Computed values

- monoclinic zirconium oxide (No. 14), Ca–Ta defect pair (CaZr–TaZr), charge -2, spin 1/2, about C1 symmetry, nucleus: Ta with 7 O at 1.97 to 2.25 Å, part of the defect and with the most spin: HSE06 (remark: transition-metal guests' couplings missed their lab check; much of the isotropic part may be the PAW potential's error; the PAW potential made test molecules' isotropic parts too large; the orbital term is left out, and may be large; the isotropic part lacks core polarization; in a test radical the isotropic part was over 25% off the all-electron value) Fermi contact term of the ¹⁸¹Ta hyperfine coupling -432 MHz
- HfZrO₄ (hafnium zirconate) (No. 7), Al–Ta defect pair (AlZr–TaHf), polar orthorhombic phase, Hf and Zr in alternate (001) planes, charge -1, spin 1/2, about C1 symmetry, nucleus: Ta with 7 O at 2.01 to 2.29 Å, part of the defect and with the most spin: HSE06 (remark: transition-metal guests' couplings missed their lab check; much of the isotropic part may be the PAW potential's error; the PAW potential made test molecules' isotropic parts too large; the orbital term is left out, and may be large; the isotropic part lacks core polarization; in a test radical the isotropic part was over 25% off the all-electron value) Fermi contact term of the ¹⁸¹Ta hyperfine coupling -471 MHz